Task: estimate the GFN1-xTB (tight binding) result for Al5As3InP3 in P3m1 (at 1.5 GPa).
Answer: volume 21.9 Å³ per atom